| compound | space group | theory | volume [Å³/atom] |
|---|---|---|---|
| intermetallic NiCu | Pm-3m | SevenNet-0 (machine-learned potential) | 11.3 |